formula, space group, theory, remark, incompressibility [GPa]
orthorhombic Cu3Mg, "Pmmn, #59", EAM (force field), doubtful: it relaxed to a cell whose proportions differ from the given one's by over 8%, 105
K4In4Po3Te, Cm, PET-MAD-S 1.6 (machine-learned potential), -, 21